HSE06 predicts that PuAgO<sub>4</sub> (space group Cmmm) has a theoretical energy gap of 0.71 eV.